Relaxed structures from a DFT study of Ru(C6H6)(tmm) adsorbed on Ru(0001) precovered with 10.1 H per nm²

They can include metastable forms and reference structures, such as a clean host or a free molecule. Learned potentials proposed many of the starting structures, and made any amorphous part.

A slab (C10H28Ru101), relaxed in rev-vdW-DF2 with the first 50 atoms held:
139
Lattice="13.5531 0 0 -6.7765 11.7373 0 0 0 27.5" pbc="T T F"
Ru 0 1.565 6
Ru 2.711 1.565 6
Ru 5.421 1.565 6
Ru 8.132 1.565 6
Ru 10.842 1.565 6
Ru -1.355 3.912 6
Ru 1.355 3.912 6
Ru 4.066 3.912 6
Ru 6.777 3.912 6
Ru 9.487 3.912 6
Ru -2.711 6.26 6
Ru 0 6.26 6
Ru 2.711 6.26 6
Ru 5.421 6.26 6
Ru 8.132 6.26 6
Ru -4.066 8.607 6
Ru -1.355 8.607 6
Ru 1.355 8.607 6
Ru 4.066 8.607 6
Ru 6.776 8.607 6
Ru -5.421 10.955 6
Ru -2.711 10.955 6
Ru 0 10.955 6
Ru 2.711 10.955 6
Ru 5.421 10.955 6
Ru 1.355 0.782 8.138
Ru 4.066 0.782 8.138
Ru 6.777 0.782 8.138
Ru 9.487 0.782 8.138
Ru 12.198 0.782 8.138
Ru 0 3.13 8.138
Ru 2.711 3.13 8.138
Ru 5.421 3.13 8.138
Ru 8.132 3.13 8.138
Ru 10.843 3.13 8.138
Ru -1.355 5.477 8.138
Ru 1.355 5.477 8.138
Ru 4.066 5.477 8.138
Ru 6.777 5.477 8.138
Ru 9.487 5.477 8.138
Ru -2.711 7.825 8.138
Ru 0 7.825 8.138
Ru 2.711 7.825 8.138
Ru 5.421 7.825 8.138
Ru 8.132 7.825 8.138
Ru -4.066 10.172 8.138
Ru -1.355 10.172 8.138
Ru 1.355 10.172 8.138
Ru 4.066 10.172 8.138
Ru 6.777 10.172 8.138
Ru 0.001 1.557 10.259
Ru 2.711 1.565 10.266
Ru 5.422 1.562 10.273
Ru 8.135 1.559 10.269
Ru 10.845 1.564 10.265
Ru -1.349 3.912 10.261
Ru 1.352 3.913 10.262
Ru 4.063 3.913 10.262
Ru 6.778 3.911 10.262
Ru 9.494 3.913 10.267
Ru -2.709 6.26 10.265
Ru 0.003 6.263 10.264
Ru 2.715 6.259 10.268
Ru 5.417 6.264 10.258
Ru 8.134 6.259 10.272
Ru -4.068 8.61 10.266
Ru -1.35 8.604 10.268
Ru 1.357 8.603 10.267
Ru 4.07 8.609 10.267
Ru 6.778 8.607 10.26
Ru 2.716 10.95 10.262
Ru -5.43 10.96 10.259
Ru -2.713 10.953 10.264
Ru 0.003 10.955 10.266
Ru 5.43 10.957 10.259
Ru 4.072 0.79 12.347
Ru 9.489 0.792 12.346
Ru 0.001 3.131 12.319
Ru 2.735 3.139 12.346
Ru 10.835 3.127 12.346
Ru 6.754 5.486 12.339
Ru 5.449 7.789 12.326
Ru 8.111 7.804 12.328
Ru -4.065 10.174 12.316
Ru 4.066 10.176 12.318
Ru 1.383 0.795 12.387
Ru 6.776 0.788 12.393
Ru 12.173 0.799 12.392
Ru 8.113 3.14 12.388
Ru 5.426 3.151 12.361
Ru -1.358 5.456 12.391
Ru 1.358 5.46 12.392
Ru 4.114 5.469 12.368
Ru 9.462 5.488 12.396
Ru -2.73 7.838 12.393
Ru 0.001 7.824 12.388
Ru 2.732 7.833 12.395
Ru 6.778 10.127 12.393
Ru -1.371 10.185 12.389
Ru 1.373 10.184 12.391
H 4.019 2.345 13.43
H 9.531 2.326 13.428
H 6.774 2.374 13.438
H -2.698 4.681 13.425
H 0.002 4.675 13.433
H 2.713 4.678 13.419
H 8.103 4.707 13.431
H -1.366 7.036 13.416
H 1.37 7.035 13.42
H 4.114 7.042 13.43
H 9.46 7.057 13.437
H -2.732 9.402 13.434
H 0.001 9.396 13.415
H 2.731 9.397 13.435
H -1.377 11.735 13.436
H 1.379 11.732 13.432
C 0.725 1.247 14.595
C 12.809 1.242 14.579
C 6.054 10.441 14.564
C 7.512 10.454 14.58
C -5.313 11.731 14.575
C 5.316 11.712 14.59
H 12.285 2.15 14.879
H 1.24 2.164 14.882
H 5.53 9.533 14.866
H -5.505 9.552 14.875
H -4.263 11.73 14.87
H 4.265 11.698 14.878
Ru 6.775 11.71 16.333
C 0.079 1.354 18.002
C -5.622 10.932 17.996
C 5.524 11.081 17.989
H 1.037 1.868 18.109
H -0.808 1.982 18.106
H -5.655 9.845 18.091
H 5.422 9.998 18.086
H -4.634 11.385 18.105
H 4.599 11.653 18.09
C 6.769 11.699 18.361

A slab (C10H28Ru101), relaxed in rev-vdW-DF2 with the first 50 atoms held:
139
Lattice="13.5531 0 0 -6.7765 11.7373 0 0 0 27.5" pbc="T T F"
Ru 0 1.565 6
Ru 2.711 1.565 6
Ru 5.421 1.565 6
Ru 8.132 1.565 6
Ru 10.842 1.565 6
Ru -1.355 3.912 6
Ru 1.355 3.912 6
Ru 4.066 3.912 6
Ru 6.777 3.912 6
Ru 9.487 3.912 6
Ru -2.711 6.26 6
Ru 0 6.26 6
Ru 2.711 6.26 6
Ru 5.421 6.26 6
Ru 8.132 6.26 6
Ru -4.066 8.607 6
Ru -1.355 8.607 6
Ru 1.355 8.607 6
Ru 4.066 8.607 6
Ru 6.776 8.607 6
Ru -5.421 10.955 6
Ru -2.711 10.955 6
Ru 0 10.955 6
Ru 2.711 10.955 6
Ru 5.421 10.955 6
Ru 1.355 0.782 8.138
Ru 4.066 0.782 8.138
Ru 6.777 0.782 8.138
Ru 9.487 0.782 8.138
Ru 12.198 0.782 8.138
Ru 0 3.13 8.138
Ru 2.711 3.13 8.138
Ru 5.421 3.13 8.138
Ru 8.132 3.13 8.138
Ru 10.843 3.13 8.138
Ru -1.355 5.477 8.138
Ru 1.355 5.477 8.138
Ru 4.066 5.477 8.138
Ru 6.777 5.477 8.138
Ru 9.487 5.477 8.138
Ru -2.711 7.825 8.138
Ru 0 7.825 8.138
Ru 2.711 7.825 8.138
Ru 5.421 7.825 8.138
Ru 8.132 7.825 8.138
Ru -4.066 10.172 8.138
Ru -1.355 10.172 8.138
Ru 1.355 10.172 8.138
Ru 4.066 10.172 8.138
Ru 6.777 10.172 8.138
Ru 2.711 6.26 10.244
Ru 0 1.556 10.261
Ru 2.708 1.568 10.271
Ru 5.424 1.561 10.272
Ru 8.134 1.559 10.271
Ru 10.847 1.563 10.265
Ru -1.348 3.908 10.261
Ru 1.346 3.913 10.259
Ru 4.064 3.913 10.266
Ru 6.778 3.911 10.266
Ru 9.493 3.914 10.271
Ru -2.71 6.258 10.266
Ru 0.001 6.259 10.26
Ru 5.42 6.261 10.265
Ru 8.136 6.26 10.272
Ru -4.064 8.611 10.265
Ru -1.348 8.603 10.27
Ru 1.357 8.607 10.26
Ru 4.06 8.614 10.259
Ru 6.773 8.608 10.271
Ru -5.428 10.958 10.261
Ru -2.712 10.951 10.265
Ru 0.002 10.955 10.266
Ru 2.718 10.95 10.26
Ru 5.429 10.96 10.26
Ru 4.063 0.792 12.35
Ru 9.486 0.792 12.347
Ru 0.023 3.138 12.319
Ru 2.715 3.135 12.322
Ru 10.834 3.126 12.347
Ru 5.419 7.819 12.322
Ru 8.122 7.822 12.349
Ru 4.071 10.148 12.319
Ru -4.064 10.172 12.318
Ru 1.384 0.793 12.392
Ru 6.778 0.79 12.394
Ru 12.172 0.797 12.395
Ru 5.402 3.141 12.387
Ru 8.131 3.13 12.391
Ru -1.335 5.47 12.389
Ru 1.378 5.473 12.361
Ru 4.051 5.486 12.363
Ru 6.758 5.489 12.387
Ru 9.482 5.472 12.394
Ru -2.73 7.834 12.393
Ru 0.001 7.824 12.357
Ru 2.726 7.807 12.361
Ru 6.782 10.142 12.391
Ru -1.372 10.184 12.393
Ru 1.372 10.158 12.389
H 4.014 2.348 13.436
H 9.536 2.319 13.436
H 6.772 2.357 13.431
H -2.682 4.68 13.422
H 0.029 4.689 13.435
H 5.399 4.708 13.438
H 8.122 4.694 13.431
H -1.344 7.029 13.419
H -4.071 7.062 13.434
H 6.75 7.087 13.437
H -2.726 9.399 13.435
H 0.017 9.386 13.419
H 2.73 9.368 13.435
H -1.375 11.732 13.434
H 1.383 11.72 13.422
H 2.704 6.263 13.471
C 12.09 0.014 14.583
C -0.722 1.266 14.596
C 0.747 1.255 14.588
C 6.04 10.475 14.599
C 7.494 10.458 14.584
C -5.316 11.726 14.598
H 11.039 0.016 14.875
H -1.233 2.186 14.88
H 1.274 2.164 14.878
H 8.017 9.547 14.876
H 5.498 9.572 14.879
H -4.264 11.709 14.883
Ru 6.778 11.73 16.342
C -0.063 1.379 18.011
C 5.603 10.975 18.002
C -5.541 11.084 18.005
H -1.013 1.909 18.112
H 0.834 1.993 18.116
H 5.619 9.887 18.099
H -5.458 9.999 18.105
H 4.622 11.444 18.104
H -4.607 11.64 18.109
C 6.775 11.724 18.37

A slab (C10H28Ru101), relaxed in rev-vdW-DF2 with the first 50 atoms held:
139
Lattice="13.5531 0 0 -6.7765 11.7373 0 0 0 27.5" pbc="T T F"
Ru 0 1.565 6
Ru 2.711 1.565 6
Ru 5.421 1.565 6
Ru 8.132 1.565 6
Ru 10.842 1.565 6
Ru -1.355 3.912 6
Ru 1.355 3.912 6
Ru 4.066 3.912 6
Ru 6.777 3.912 6
Ru 9.487 3.912 6
Ru -2.711 6.26 6
Ru 0 6.26 6
Ru 2.711 6.26 6
Ru 5.421 6.26 6
Ru 8.132 6.26 6
Ru -4.066 8.607 6
Ru -1.355 8.607 6
Ru 1.355 8.607 6
Ru 4.066 8.607 6
Ru 6.776 8.607 6
Ru -5.421 10.955 6
Ru -2.711 10.955 6
Ru 0 10.955 6
Ru 2.711 10.955 6
Ru 5.421 10.955 6
Ru 1.355 0.782 8.138
Ru 4.066 0.782 8.138
Ru 6.777 0.782 8.138
Ru 9.487 0.782 8.138
Ru 12.198 0.782 8.138
Ru 0 3.13 8.138
Ru 2.711 3.13 8.138
Ru 5.421 3.13 8.138
Ru 8.132 3.13 8.138
Ru 10.843 3.13 8.138
Ru -1.355 5.477 8.138
Ru 1.355 5.477 8.138
Ru 4.066 5.477 8.138
Ru 6.777 5.477 8.138
Ru 9.487 5.477 8.138
Ru -2.711 7.825 8.138
Ru 0 7.825 8.138
Ru 2.711 7.825 8.138
Ru 5.421 7.825 8.138
Ru 8.132 7.825 8.138
Ru -4.066 10.172 8.138
Ru -1.355 10.172 8.138
Ru 1.355 10.172 8.138
Ru 4.066 10.172 8.138
Ru 6.777 10.172 8.138
Ru 0.001 1.558 10.26
Ru 2.711 1.565 10.267
Ru 5.422 1.564 10.275
Ru 8.135 1.557 10.268
Ru 10.845 1.563 10.265
Ru -1.347 3.909 10.261
Ru 1.35 3.914 10.268
Ru 4.063 3.912 10.262
Ru 6.779 3.911 10.262
Ru 9.496 3.913 10.268
Ru -2.71 6.259 10.265
Ru 0.001 6.261 10.257
Ru 2.715 6.257 10.262
Ru 5.421 6.263 10.262
Ru 8.134 6.259 10.274
Ru -4.063 8.61 10.266
Ru -1.348 8.603 10.269
Ru 1.355 8.605 10.257
Ru 4.062 8.611 10.268
Ru 6.777 8.607 10.267
Ru 2.718 10.95 10.261
Ru -5.429 10.96 10.259
Ru -2.711 10.951 10.265
Ru 0.001 10.955 10.265
Ru 5.429 10.956 10.26
Ru 4.073 0.79 12.348
Ru 9.488 0.791 12.346
Ru 0.006 3.125 12.322
Ru 2.732 3.136 12.347
Ru 10.835 3.125 12.345
Ru 5.427 7.803 12.346
Ru 8.129 7.815 12.348
Ru -4.067 10.172 12.319
Ru 4.072 10.171 12.322
Ru 1.384 0.796 12.387
Ru 6.777 0.787 12.392
Ru 12.173 0.797 12.395
Ru 8.117 3.139 12.389
Ru 5.422 3.155 12.361
Ru -1.339 5.467 12.39
Ru 1.36 5.488 12.364
Ru 4.082 5.468 12.367
Ru 6.756 5.464 12.361
Ru 9.484 5.475 12.392
Ru -2.73 7.834 12.391
Ru 0.026 7.81 12.362
Ru 2.704 7.816 12.364
Ru 6.778 10.14 12.387
Ru -1.373 10.185 12.391
Ru 1.372 10.163 12.391
H 4.019 2.344 13.432
H 9.53 2.323 13.429
H 6.776 2.373 13.433
H -2.686 4.681 13.422
H 0.003 4.698 13.428
H 2.71 4.696 13.419
H 8.11 4.682 13.433
H -1.341 7.03 13.411
H 4.065 7.043 13.418
H -4.071 7.061 13.438
H 6.757 7.085 13.432
H -2.727 9.399 13.434
H 0.017 9.383 13.411
H 2.709 9.386 13.428
H -1.375 11.732 13.438
H 1.379 11.723 13.422
C 1.471 0.023 14.575
C 0.72 1.269 14.596
C 12.804 1.253 14.578
C -6.026 10.48 14.595
C 6.073 10.453 14.577
C 5.323 11.717 14.597
H 2.521 0.032 14.87
H 1.228 2.192 14.877
H 12.273 2.156 14.878
H 5.556 9.539 14.87
H -5.48 9.579 14.876
H 4.272 11.694 14.884
Ru -6.765 11.731 16.338
C 0.115 1.38 18.004
C -5.604 10.95 17.994
C 5.543 11.117 18.005
H 1.078 1.886 18.101
H -0.766 2.016 18.111
H -5.646 9.863 18.093
H 5.433 10.035 18.106
H -4.612 11.394 18.094
H 4.624 11.697 18.111
C -6.757 11.727 18.366

A slab (C10H28Ru101), relaxed in rev-vdW-DF2 with the first 50 atoms held:
139
Lattice="13.5531 0 0 -6.7765 11.7373 0 0 0 27.5" pbc="T T F"
Ru 0 1.565 6
Ru 2.711 1.565 6
Ru 5.421 1.565 6
Ru 8.132 1.565 6
Ru 10.842 1.565 6
Ru -1.355 3.912 6
Ru 1.355 3.912 6
Ru 4.066 3.912 6
Ru 6.777 3.912 6
Ru 9.487 3.912 6
Ru -2.711 6.26 6
Ru 0 6.26 6
Ru 2.711 6.26 6
Ru 5.421 6.26 6
Ru 8.132 6.26 6
Ru -4.066 8.607 6
Ru -1.355 8.607 6
Ru 1.355 8.607 6
Ru 4.066 8.607 6
Ru 6.776 8.607 6
Ru -5.421 10.955 6
Ru -2.711 10.955 6
Ru 0 10.955 6
Ru 2.711 10.955 6
Ru 5.421 10.955 6
Ru 1.355 0.782 8.138
Ru 4.066 0.782 8.138
Ru 6.777 0.782 8.138
Ru 9.487 0.782 8.138
Ru 12.198 0.782 8.138
Ru 0 3.13 8.138
Ru 2.711 3.13 8.138
Ru 5.421 3.13 8.138
Ru 8.132 3.13 8.138
Ru 10.843 3.13 8.138
Ru -1.355 5.477 8.138
Ru 1.355 5.477 8.138
Ru 4.066 5.477 8.138
Ru 6.777 5.477 8.138
Ru 9.487 5.477 8.138
Ru -2.711 7.825 8.138
Ru 0 7.825 8.138
Ru 2.711 7.825 8.138
Ru 5.421 7.825 8.138
Ru 8.132 7.825 8.138
Ru -4.066 10.172 8.138
Ru -1.355 10.172 8.138
Ru 1.355 10.172 8.138
Ru 4.066 10.172 8.138
Ru 6.777 10.172 8.138
Ru 0.003 1.564 10.27
Ru 2.715 1.564 10.263
Ru 5.422 1.566 10.264
Ru 8.132 1.565 10.265
Ru 10.842 1.566 10.271
Ru -1.354 3.912 10.266
Ru 1.357 3.914 10.261
Ru 4.071 3.91 10.262
Ru 6.774 3.909 10.259
Ru 9.487 3.915 10.258
Ru -2.707 6.262 10.263
Ru -0.007 6.264 10.258
Ru 2.711 6.255 10.264
Ru 5.425 6.256 10.265
Ru 8.136 6.259 10.262
Ru -4.061 8.604 10.261
Ru -1.355 8.597 10.259
Ru 1.357 8.607 10.267
Ru 4.07 8.603 10.271
Ru 6.78 8.599 10.266
Ru -5.414 10.955 10.265
Ru -2.708 10.95 10.265
Ru -0.004 10.953 10.264
Ru 2.71 10.956 10.273
Ru 5.422 10.954 10.265
Ru -0.003 3.122 12.346
Ru 10.836 3.134 12.347
Ru 1.356 5.476 12.318
Ru 9.466 5.46 12.304
Ru 2.717 7.832 12.347
Ru 8.132 7.838 12.328
Ru -4.093 10.157 12.327
Ru -1.352 10.171 12.318
Ru 1.365 10.168 12.345
Ru 1.353 0.755 12.394
Ru 4.07 0.759 12.392
Ru 6.783 0.759 12.391
Ru 9.496 0.778 12.392
Ru 12.197 0.781 12.389
Ru 2.691 3.137 12.387
Ru 5.439 3.141 12.388
Ru 8.148 3.161 12.363
Ru -1.352 5.449 12.39
Ru 4.049 5.491 12.391
Ru 6.82 5.469 12.367
Ru -2.744 7.841 12.403
Ru 0.028 7.838 12.388
Ru 5.443 7.837 12.395
Ru 4.07 10.174 12.39
Ru 6.8 10.157 12.36
H 10.847 0.001 13.443
H 4.063 2.344 13.404
H -1.358 2.4 13.426
H 1.353 2.361 13.423
H 6.784 2.362 13.411
H 9.487 2.402 13.429
H 2.694 4.704 13.432
H 5.439 4.698 13.414
H 4.053 7.034 13.428
H 6.828 7.033 13.428
H 2.668 9.361 13.435
H 5.444 9.383 13.434
H -6.761 11.724 13.432
H -4.064 11.71 13.432
H -1.356 11.719 13.436
H 1.339 11.729 13.435
C -2.083 5.778 14.596
C -0.629 5.777 14.582
C -2.825 7.046 14.577
C 0.101 7.053 14.591
C -2.098 8.309 14.586
C -0.628 8.312 14.581
H -2.613 4.868 14.878
H -0.095 4.872 14.873
H -3.873 7.034 14.878
H 1.153 7.049 14.878
H -2.617 9.22 14.885
H -0.11 9.227 14.872
Ru -1.355 7.044 16.338
C -2.524 6.288 18.002
C -0.115 6.4 17.995
C -1.416 8.43 18.006
H -2.506 5.2 18.1
H -0.029 5.316 18.094
H -3.506 6.754 18.107
H 0.818 6.958 18.096
H -2.366 8.959 18.11
H -0.52 9.046 18.109
C -1.351 7.038 18.366

A slab (C10H28Ru101), relaxed in rev-vdW-DF2 with the first 50 atoms held:
139
Lattice="13.5531 0 0 -6.7765 11.7373 0 0 0 27.5" pbc="T T F"
Ru 0 1.565 6
Ru 2.711 1.565 6
Ru 5.421 1.565 6
Ru 8.132 1.565 6
Ru 10.842 1.565 6
Ru -1.355 3.912 6
Ru 1.355 3.912 6
Ru 4.066 3.912 6
Ru 6.777 3.912 6
Ru 9.487 3.912 6
Ru -2.711 6.26 6
Ru 0 6.26 6
Ru 2.711 6.26 6
Ru 5.421 6.26 6
Ru 8.132 6.26 6
Ru -4.066 8.607 6
Ru -1.355 8.607 6
Ru 1.355 8.607 6
Ru 4.066 8.607 6
Ru 6.776 8.607 6
Ru -5.421 10.955 6
Ru -2.711 10.955 6
Ru 0 10.955 6
Ru 2.711 10.955 6
Ru 5.421 10.955 6
Ru 1.355 0.782 8.138
Ru 4.066 0.782 8.138
Ru 6.777 0.782 8.138
Ru 9.487 0.782 8.138
Ru 12.198 0.782 8.138
Ru 0 3.13 8.138
Ru 2.711 3.13 8.138
Ru 5.421 3.13 8.138
Ru 8.132 3.13 8.138
Ru 10.843 3.13 8.138
Ru -1.355 5.477 8.138
Ru 1.355 5.477 8.138
Ru 4.066 5.477 8.138
Ru 6.777 5.477 8.138
Ru 9.487 5.477 8.138
Ru -2.711 7.825 8.138
Ru 0 7.825 8.138
Ru 2.711 7.825 8.138
Ru 5.421 7.825 8.138
Ru 8.132 7.825 8.138
Ru -4.066 10.172 8.138
Ru -1.355 10.172 8.138
Ru 1.355 10.172 8.138
Ru 4.066 10.172 8.138
Ru 6.777 10.172 8.138
Ru -0.004 1.569 10.26
Ru 2.709 1.561 10.261
Ru 5.424 1.564 10.264
Ru 8.136 1.568 10.261
Ru 10.845 1.556 10.273
Ru -1.35 3.912 10.265
Ru 1.365 3.91 10.251
Ru 4.063 3.913 10.273
Ru 6.775 3.913 10.267
Ru 9.488 3.912 10.256
Ru -2.711 6.256 10.271
Ru -0.002 6.261 10.26
Ru 2.708 6.261 10.264
Ru 5.426 6.255 10.259
Ru 8.136 6.262 10.257
Ru -4.065 8.607 10.265
Ru -1.356 8.607 10.267
Ru 1.361 8.607 10.271
Ru 4.07 8.602 10.262
Ru 6.77 8.61 10.263
Ru 0 10.95 10.262
Ru -5.42 10.96 10.262
Ru -2.711 10.959 10.273
Ru 2.714 10.955 10.261
Ru 5.429 10.951 10.26
Ru 0.019 3.142 12.338
Ru 2.716 3.111 12.34
Ru 6.796 5.49 12.343
Ru 5.436 7.805 12.344
Ru 8.107 7.823 12.341
Ru 6.806 10.154 12.341
Ru 1.34 0.787 12.351
Ru 4.056 0.82 12.366
Ru 6.79 0.776 12.366
Ru 9.457 0.769 12.368
Ru 12.234 0.773 12.368
Ru 5.415 3.132 12.368
Ru 8.13 3.133 12.362
Ru 10.847 3.15 12.387
Ru -1.336 5.471 12.365
Ru 1.349 5.456 12.362
Ru 4.08 5.497 12.368
Ru 9.446 5.474 12.366
Ru -2.732 7.834 12.394
Ru 0.006 7.802 12.393
Ru 2.737 7.81 12.367
Ru -4.092 10.167 12.365
Ru -1.339 10.182 12.392
Ru 1.357 10.199 12.366
Ru 4.068 10.171 12.394
H 2.694 0.005 13.402
H 5.429 0.017 13.419
H 6.776 2.348 13.418
H -1.339 2.356 13.377
H 9.486 2.359 13.417
H 2.691 4.678 13.41
H 5.423 4.726 13.421
H 10.84 4.678 13.423
H -1.344 7.033 13.427
H 1.362 7.011 13.421
H 9.437 7.038 13.425
H -2.731 9.389 13.422
H 0.005 9.401 13.422
H 2.736 9.401 13.423
H 5.44 9.384 13.417
H 4.053 11.716 13.41
H 2.47 1.606 15.443
C 1.389 1.704 15.546
C 0.562 0.547 15.633
H -5.762 11.293 15.566
C 12.702 0.666 15.787
C 0.799 2.986 15.758
H 1.436 3.872 15.782
C -0.604 3.128 15.928
H 5.302 11.512 15.851
C 12.144 1.955 16.008
H -1.045 4.113 16.082
H 11.077 2.049 16.215
Ru 0.218 1.714 17.477
H 1.999 0.095 18.942
C 0.929 0.302 18.997
H 2.402 2.542 19.053
C 1.321 2.683 19.105
H 7.059 11.17 19.133
C -0.916 1.817 19.348
H 0.984 3.698 19.326
H 11.942 0.987 19.49
C 0.492 1.577 19.496
H -1.309 2.81 19.574

A slab (C10H28Ru101), relaxed in rev-vdW-DF2 with the first 50 atoms held:
139
Lattice="13.5531 0 0 -6.7765 11.7373 0 0 0 27.5" pbc="T T F"
Ru 0 1.565 6
Ru 2.711 1.565 6
Ru 5.421 1.565 6
Ru 8.132 1.565 6
Ru 10.842 1.565 6
Ru -1.355 3.912 6
Ru 1.355 3.912 6
Ru 4.066 3.912 6
Ru 6.776 3.912 6
Ru 9.487 3.912 6
Ru -2.711 6.26 6
Ru 0 6.26 6
Ru 2.711 6.26 6
Ru 5.421 6.26 6
Ru 8.132 6.26 6
Ru -4.066 8.607 6
Ru -1.355 8.607 6
Ru 1.355 8.607 6
Ru 4.066 8.607 6
Ru 6.776 8.607 6
Ru -5.421 10.955 6
Ru -2.711 10.955 6
Ru 0 10.955 6
Ru 2.711 10.955 6
Ru 5.421 10.955 6
Ru 1.355 0.782 8.138
Ru 4.066 0.782 8.138
Ru 6.776 0.782 8.138
Ru 9.487 0.782 8.138
Ru 12.198 0.782 8.138
Ru 0 3.13 8.138
Ru 2.711 3.13 8.138
Ru 5.421 3.13 8.138
Ru 8.132 3.13 8.138
Ru 10.842 3.13 8.138
Ru -1.355 5.477 8.138
Ru 1.355 5.477 8.138
Ru 4.066 5.477 8.138
Ru 6.776 5.477 8.138
Ru 9.487 5.477 8.138
Ru -2.711 7.825 8.138
Ru 0 7.825 8.138
Ru 2.711 7.825 8.138
Ru 5.421 7.825 8.138
Ru 8.132 7.825 8.138
Ru -4.066 10.172 8.138
Ru -1.355 10.172 8.138
Ru 1.355 10.172 8.138
Ru 4.066 10.172 8.138
Ru 6.776 10.172 8.138
Ru -0.004 1.569 10.26
Ru 2.708 1.56 10.261
Ru 5.424 1.564 10.264
Ru 8.136 1.567 10.261
Ru 10.845 1.556 10.273
Ru -1.35 3.912 10.265
Ru 1.365 3.909 10.251
Ru 4.063 3.913 10.273
Ru 6.775 3.913 10.267
Ru 9.488 3.912 10.256
Ru -2.711 6.256 10.271
Ru -0.002 6.261 10.26
Ru 2.708 6.261 10.264
Ru 5.426 6.254 10.259
Ru 8.136 6.261 10.257
Ru -4.065 8.606 10.265
Ru -1.356 8.607 10.268
Ru 1.361 8.607 10.271
Ru 4.07 8.602 10.262
Ru 6.77 8.61 10.263
Ru 0 10.95 10.262
Ru -5.42 10.96 10.262
Ru -2.711 10.958 10.273
Ru 2.714 10.955 10.261
Ru 5.429 10.951 10.26
Ru 0.018 3.141 12.339
Ru 2.716 3.111 12.339
Ru 6.796 5.49 12.343
Ru 5.436 7.805 12.344
Ru 8.107 7.823 12.341
Ru 6.806 10.154 12.342
Ru 1.34 0.787 12.352
Ru 4.057 0.819 12.366
Ru 6.79 0.775 12.366
Ru 9.457 0.768 12.368
Ru 12.233 0.773 12.367
Ru 5.415 3.132 12.368
Ru 8.13 3.133 12.362
Ru 10.847 3.15 12.388
Ru -1.336 5.47 12.365
Ru 1.348 5.455 12.362
Ru 4.08 5.497 12.368
Ru 9.446 5.473 12.367
Ru -2.732 7.834 12.394
Ru 0.005 7.802 12.393
Ru 2.737 7.81 12.367
Ru -4.092 10.166 12.365
Ru -1.339 10.182 12.392
Ru 1.357 10.199 12.367
Ru 4.067 10.171 12.394
H 2.696 0.002 13.399
H 5.429 0.017 13.419
H 6.776 2.348 13.417
H -1.339 2.356 13.378
H 9.486 2.358 13.417
H 2.691 4.677 13.41
H 5.423 4.726 13.421
H 10.84 4.678 13.424
H -1.344 7.033 13.427
H 1.362 7.011 13.421
H 9.437 7.038 13.426
H -2.732 9.388 13.423
H 0.005 9.4 13.422
H 2.736 9.401 13.423
H 5.44 9.384 13.417
H 4.052 11.715 13.409
H 2.448 1.502 15.426
C 1.37 1.621 15.529
C 0.521 0.48 15.622
H -5.822 11.218 15.551
C 0.806 2.914 15.75
C 12.665 0.625 15.786
H 1.46 3.786 15.773
C -0.594 3.082 15.929
H 5.249 11.483 15.854
C 12.134 1.924 16.013
H -1.014 4.075 16.088
H 11.07 2.038 16.228
Ru 0.215 1.65 17.47
H -4.796 11.732 18.911
C 0.915 0.222 18.979
H 2.432 2.432 19.022
C 1.354 2.594 19.087
H 7.031 11.102 19.119
H 1.04 3.615 19.313
C -0.897 1.771 19.353
H 11.947 0.954 19.5
C 0.509 1.503 19.485
H -1.268 2.771 19.585
